HSE06-D3//r2SCAN+rVV10 gives GaMe3 adsorbed on hydroxylated wurtzite ZnO(0001), with 5.6 bridging OH per nm² (coverage 0.92 per nm², reacted: split into GaC2H6 (on O) and CH3 (on Zn), 1 Ga-C bond opened) (remark: not checked against measurements; the slab has an unscreened polarization field; other products may be lower) an E_ads for reactive adsorption from the gas phase (negative if exothermic) of -2.27 eV.
r2SCAN with semicore states gives a Zn atom (bonded to 4 O at 1.88 to 2.01 Å) in amorphous In-Ga-Zn oxide (In:Ga:Zn = 2:1:1) (defect-free, quenched sample 4) (remark: such values missed their lab check; a learned potential made the glass) a ⁶⁷Zn NMR quadrupolar coupling parameter C_Q of -25.1 MHz.
PBE0-D3(BJ) gives the gas-phase reaction BiEt3 + NH3 → BiEt2(NH2) + C2H6 a modulus of the imaginary harmonic frequency of the transition structure of 997 cm⁻¹, a N···H separation in the TS structure for the bond undergoing scission of 1.161 Å, a Bi···C separation in the TS structure for the bond undergoing scission of 2.897 Å, an internuclear distance of the partially formed C-H bond in the activated complex of 1.610 Å and an internuclear distance of the partially formed Bi-N bond in the activated complex of 2.309 Å.
r2SCAN ΔSCF on r2SCAN+rVV10 geometries gives a surface Al atom (bonded to 3 N, and to Cl of the adsorbate; 0.1 Å above the adsorbate-free surface's top heavy atom) beside reacted SiMe3Cl (split into C3H9Si (on Al and N) and Cl (on Al)) on bare AlN(10-10) (coverage 1.08 per nm²) (remark: its lab check passed, but had no case like this; other products may be lower) an Al 2p3/2 binding energy shift relative to the substrate peak of 1.07 eV, an initial-state Al 2p3/2 chemical shift referenced to the substrate signal of 0.91 eV and a relaxation contribution to the Al 2p3/2 chemical shift with respect to the substrate peak of 0.16 eV.
harmonic transition-state theory on RPBE//rev-vdW-DF2 predicts that the reaction Ru(CH2CHCH2)2(cod)* → Ru(cyclo[CCH2CH2CHCHCH2CH2CH])(CH2CHCH2)2* + H* on Ru(0001) (cod: 1,5-cyclooctadiene) (remark: it probably has a faster way to split; the reactant is unbound in this method, so this means little) has a 200 °C forward rate constant, log10(k/s⁻¹) of 2.0, a 300 °C forward rate constant, log10(k/s⁻¹) of 3.9 and a 400 °C forward rate constant, log10(k/s⁻¹) of 5.2.
r2SCAN+rVV10//rev-vdW-DF2 predicts that CH3CHO adsorbed on Co(0001) (remark: the same calculation in rev-vdW-DF2 missed its lab check on binding energies) has an adsorption free energy in the harmonic approximation at 200 °C and 10 Pa of 0.07 eV, an adsorption free energy in the harmonic approximation at 300 °C and 10 Pa of 0.34 eV and an adsorption free energy in the harmonic approximation at 400 °C and 10 Pa of 0.60 eV.
ωB97M-V/C-PCM//B3LYP-D4 predicts that the aqueous cleavage of the Si-O bond of Si(CH3)-O at a corner of the cage Si4O6, whose other corners bear H (a cluster model of a low-k organosilicate) by F⁻ (plus 3 explicit H2O, etchant conc. 1 M, proceeding associatively) (remark: this method missed its lab check) has a Gibbs free energy of activation ΔG‡ at 25 °C for the greatest climb from the reactants or any previously reached minimum of 47.3 kJ/mol and a log10 of the pseudo-first-order Eyring rate constant per bond in s⁻¹ at 25 °C and 1 mol/L etchant of 4.5.
r2SCAN + Kubo-Greenwood on PBEsol geometries predicts that a-Rh80Al20 (liquid-quenched, without atomic vibrations) (remark: this method missed its lab check on glasses; one sample is partly crystalline; a learned potential made the glass) has a residual resistivity ρ0 of 95.9 μΩ cm.
r2SCAN molecular dynamics gives one impact of a neutral 5 eV Ar atom on graphite (0001) substrate (incidence angle 60° from the surface normal, impact parameters 1.80 and 0.95 Å to two top-layer C atoms, slab at 0 K, depth measured from the topmost host atom, positive inward) (remark: the total energy wasn't well conserved; one trajectory, not a mean) a kinetic energy of the target slab 1.3 fs into the simulation of 0.00 eV, a kinetic energy of the target slab 15.6 fs into the simulation of 0.01 eV, a kinetic energy of the target slab 28.6 fs into the simulation of 0.03 eV, a kinetic energy of the target slab 41.6 fs into the simulation of 0.09 eV, a kinetic energy of the target slab 54.6 fs into the simulation of 0.25 eV and a kinetic energy of the target slab 57.2 fs into the simulation of 0.28 eV.
r2SCAN on r2SCAN+rVV10 geometries gives a surface O atom (bonded to Si, and to C of the adsorbate; 2.1 Å below the adsorbate-free surface's top heavy atom) beside reacted butanal (inserted into a surface Si-O bond) on amorphous SiO2 with 4.1 OH per nm² (coverage 0.69 per nm²) (remark: one small patch, and a learned potential made the glass; the surface is metastable, as it has a lower form; other products may be lower) a Bader charge on O in the ground state of -1.40 e and a q_Bader(O) with the core hole (hole charge included) of -0.79 e.
r2SCAN with semicore states predicts that an O atom (bonded to 4 Zn at 1.95 to 2.03 Å) in amorphous oxide of Ga and Zn in the atomic ratio 1:5 (no defects, quench #2) (remark: such values missed their lab check; a learned potential made the glass; the sign means little, as η is near 1) has a nuclear quadrupole coupling constant C_Q of ¹⁷O of -2.24 MHz.
B2GP-PLYP-D3(BJ)//ωB97X-D3(BJ) gives the gas-phase dissociative ionization e⁻ + PhCOOH → C7H5O (SMILES O=[C]c1ccccc1) + OH⁺ + 2 e⁻ (parent molecule: benzoic acid) (remark: this method's mean absolute error is over its lab check's limit) a thermodynamic threshold (T = 0 K) of 17.51 eV.
r2SCAN + Landauer transport predicts that substitutional Ta on Al sites at the Σ3 (112)[1-10] STGB in CsCl-structured RuAl (GB solute coverage = 1.15 atoms nm⁻²) (remark: this method missed its lab check on pure metals' clean boundaries; may not be converged) has an impurity-induced excess boundary resistance (resistance × area) of 0.034 fΩ m², a resistance–area product (RA) of 0.689 fΩ m², a R̄ of 48.4 % and a Landauer conductance per unit area of 0.7023 ×10¹⁵ S/m².
PBEsol gives zincblende BP a shortest P–B distance around P (×4) of 1.96 Å and a longitudinal force constant ΦL(P–B) for the 4 B atoms nearest to P of 9.5 eV/Å².
r2SCAN gives substitutional Mo on the Ta site (Mo_Ta) in theta-TaN (remark: a doubtful electronic state; not checked against measurements) an Ω_rel of -1.6 Å^3, a slope of the defect formation energy versus biaxial strain in the (001) plane (tensile positive) of 49 meV/% and a strain derivative of the defect formation energy under uniaxial tension along [100] of 17 meV/%.
r2SCAN gives an O atom (bonded to 1 Ga and 3 Zn; 3.02 Å from the defect) at interstitial H (charge -1; as H on metal; nearest metals Zn at 1.6 Å, Zn at 1.9 Å, In at 2.5 Å, Zn at 2.7 Å and In at 2.8 Å) in amorphous InGaZnO4 cooled from the melt at 3 K/ps (remark: not checked against measurements; a learned potential made the glass; usually not the lowest form at this charge; includes a lasting rearrangement of the glass; without the cell's charged background, about 0.2 eV higher per unit of positive charge; with the core hole its sign may differ) an initial-state oxygen 1s core-electron binding energy minus its mean value in the film without defects of 0.40 eV and an initial-state O 1s core-level shift (CLS) from the same atom's binding energy in the pristine structure of 0.11 eV.
HSE06 gives substitutional Na on the Ga site (Na_Ga) in wurtzite GaN (P63mc, no. 186) (charge -1, spin 1/2, about Cs symmetry, nucleus: N with 4 Ga at 1.94 to 1.96 Å, 2.93 Å from the atom with the most spin, mean of 2 alike) a local p-channel spin population (PAW-sphere projection) of 0.035 electrons.
optB86b-vdW on r2SCAN geometries predicts that Au on Si's site in NiSi (Pnma) (rich limits set by the pure elements or spontaneous vacancies, ignoring other compounds) (remark: not checked against measurements) has a solution energy of Au under Ni-rich conditions, relative to bulk Au of 0.50 eV and a solution energy of Au under Si-rich conditions, relative to bulk Au of 1.48 eV.
CCSD(T)//ωB97X-D3(BJ) gives the gas-phase dissociative ionization e⁻ + LuS → Lu + S⁺ + 2 e⁻ (remark: not checked against measurements; includes a large, rough spin-orbit shift; an atom's spin-orbit lowering may be too small) a thermodynamic threshold (T = 0 K) of 15.29 eV.
HSE06 gives Ba2 Bi4 Cd3 (Cmce, no. 64) (relaxed using the r2SCAN functional, a the shortest axis and b the longest) (remark: without dispersion, so weakly bound layers or chains may lie too far apart) a ballistic conductance per unit area across the (111) plane of 0.236 ×10¹⁵ S/m².
LAK on r2SCAN geometries gives a Ga atom (neighbours O at 1.88, 1.92, 2.00, 2.01 and 2.02 Å; nearest metal Ga at 2.85 Å; 4.24 Å from the defect) at an O vacancy (charge +1; the missing O was bonded to 3 Ga; nearest metals Ga at 1.6 Å, Ga at 2.7 Å, Ga at 2.8 Å, Ga at 3.1 Å and Ga at 3.4 Å) in amorphous oxide of Ga and Zn in the atomic ratio 5:1 (remark: not checked against measurements; a learned potential made the glass; the isotropic part lacks core polarization; this form is never the stable one in HSE06) an A_iso(⁶⁹Ga) of 76.7 MHz, a ⁶⁹Ga principal HFCC (smallest in magnitude) of 73.8 MHz, a ⁶⁹Ga hyperfine coupling Ayy (intermediate-magnitude principal value) of 73.9 MHz and a ⁶⁹Ga hyperfine principal value (largest in magnitude) of 82.3 MHz.
ωB97M-V/SMD//B3LYP-D4 gives Si-H bond cleavage in Si(GeH3)F2-H (a cluster model of SiGe) by F⁻ in aqueous solution (plus 3 explicit H2O, etchant conc. 1 M, proceeding associatively) (remark: this method missed its lab check) an electronic energy of the fourth transition state relative to the separated reactants (Si-H breaks and 3 H transfers) of 1.6 kJ/mol and a product complex (PC) electronic energy relative to infinitely separated reactants of -152.9 kJ/mol.
r2SCAN predicts that La interstitial in a-Ta2O5 (net charge +3, mean of the cells) (remark: not checked against measurements; a learned potential made the glass; a lower path may be missing) has a ΔE‡ for 10 Å migration from the lowest-energy site of 3.38 eV.
transition-state theory on r2SCAN+rVV10 gives a single indium atom on the (111) face of copper (remark: this method missed its lab check on barriers; only a scale, as the barrier is under 3 kT) a per-path rate constant for hopping in the lowest-barrier direction at 25 °C of 2.4e+11 s⁻¹, a per-path rate constant for hopping in the lowest-barrier direction at 100 °C of 3.1e+11 s⁻¹, a per-path rate constant for hopping in the lowest-barrier direction at 250 °C of 4.1e+11 s⁻¹ and a per-path rate constant for hopping in the lowest-barrier direction at 400 °C of 4.8e+11 s⁻¹.